Calculated properties

Within r2SCAN, La5Rh2In2 in Cmce, #64 is found to have a n(La 5d) per atom summed over filled states of 2.1, a lanthanum 5d band centre (filled states only, Fermi level at zero) of -1.76 eV, a n(La 4f) per atom summed over filled states of 0.2, a lanthanum 4f band centre (filled states only, Fermi level at zero) of -1.60 eV, a n(Rh 4d) per atom summed over filled states of 8.3 and a rhodium 4d band centre (filled states only, Fermi level at zero) of -2.51 eV.
Zr2Mo2C3 in C2/m, #12 was studied in r2SCAN, where its Mo quadrupolar coupling constant C_Q (absolute value) equals 7.30 MHz and its max. NQR freq. (Mo) equals 2.18 MHz.
Within r²SCAN shifted to the HSE06 gap, Na3LiRuO5 in P-1, #2 is found to have a long-wavelength refractive index of 2.48, an optical dielectric constant of 6.17, an optical constant n at 589 nm of 1.77, a zero-frequency electronic birefringence Δn(0) of 0.482, a refractive-index anisotropy at 589 nm of 1.072 and a direct-transition absorption onset at α = 1 × 10⁴ cm⁻¹ of 1.56 eV.
CsCe2(PO4)3 in R-3c, #167 was studied in r2SCAN, where its enthalpy of formation equals -2.9 eV/atom.
Within r2SCAN, Hf4NiPt in I422, #97 is found to have a n(Hf 5d) per atom summed over filled states of 3.1, a hafnium 5d band centre (filled states only, Fermi level at zero) of -1.76 eV, a n(Ni 3d) per atom summed over filled states of 8.8, a nickel 3d band centre (filled states only, Fermi level at zero) of -2.24 eV, a n(Pt 5d) per atom summed over filled states of 8.8 and a platinum 5d band centre (filled states only, Fermi level at zero) of -4.66 eV.
LaMgNiGa2 in Imm2, #44 was studied in r2SCAN, where its CIELAB lightness equals 77, its a* (CIELAB colour) equals 1, its CIELAB b* equals -1 and its C*_ab equals 1.
La2MgPd4Sb3 in P-4m2, #115 was studied in r2SCAN, where its La-site V_zz equals 4.90 ×10²¹ V/m², its EFG asymmetry (La) equals 0.87, its La quadrupolar coupling constant C_Q (absolute value) equals 24.4 MHz, its max. NQR freq. (La) equals 4.80 MHz, its Mg-site V_zz equals 0.11 ×10²¹ V/m² and its EFG asymmetry (Mg) equals 0.00.
Within r2SCAN, La2Y9Sc in P4/mmm, #123 is found to have a volume of 34 Å3/atom.